DFT results

formula, system, functional, remark, result
amorphous In-Ga oxide (In:Ga = 1:2), "O atom (bonded to 1 In and 2 Ga; 3.50 Å from the defect) at an O vacancy (charge +2; the missing O was bonded to 3 Ga; nearest metals Ga at 2.1 Å, Ga at 2.4 Å, Ga at 2.5 Å, In at 3.2 Å and Ga at 3.3 Å)", r²SCAN, "not checked against measurements; a learned potential made the glass; without the cell's charged background, about 0.2 eV higher per unit of positive charge; with the core hole its sign may differ", initial-state ΔBE(O 1s) vs. the O mean in the defect-free film 0.23 eV; initial-state ΔBE(O 1s) vs. the same atom without the defect -0.06 eV
Ge on Ga's site with added H near the interface of Al2O3 on GaN(0001), "Al2O3/GaN interface 1, gallium-polar (0001) orientation of the GaN, 3.5 Å into the GaN", r²SCAN, one site in one model; the passivant doesn't stay bonded at the defect; its depth differs with its charge; this method missed its lab check, "d(O-H), q = +2 0.980 angstrom; O-H stretch harmonic vibrational frequency in the +2 charge state 3516 cm-1; anharmonically corrected O-H stretching frequency, q = +2 3305 cm-1; harmonic vibrational frequency of the O-D stretch, charge +2 2560 cm-1; ν_anh(O-D), charge +2 2448 cm-1"
hydroxylated α-Al2O3 (0001) with a bridging OH density of 15.3 nm⁻², "reaction O-H* + O-Ta(OH)4* → (O)2Ta(OH)3* + H2O (condensation; following O-H* + TaCl5 → O-TaCl4* + HCl and then O-TaCl4* + H2O → O-TaCl3(OH)* + HCl and then O-TaCl3(OH)* + H2O → O-TaCl2(OH)2* + HCl and then O-TaCl2(OH)2* + H2O → O-TaCl(OH)3* + HCl and then O-TaCl(OH)3* + H2O → O-Ta(OH)4* + HCl; the grafted Ta is bonded to one O and two OH of the surface), periodic cell with a 1.37 nm² cross section", r²SCAN+rVV10, charges from the smooth valence density, atoms-in-molecules (Bader) charge on the reacting hydrogen in the activated complex 0.64 e; atoms-in-molecules (Bader) charge on the reacting tantalum in the activated complex 2.96 e
amorphous indium gallium zinc oxide with an atomic ratio of In:Ga:Zn = 10:1:1, "O atom (bonded to 4 In; 3.35 Å from the defect) at an O vacancy (charge 0; the missing O was bonded to 3 In and 1 Ga; nearest metals Ga at 1.7 Å, In at 1.9 Å, In at 2.4 Å, In at 2.9 Å and In at 3.5 Å)", HSE06 on r²SCAN geometries, "such values missed their lab check; a learned potential made the glass; the sign means little, as η is near 1", ¹⁷O C_Q -2.67 MHz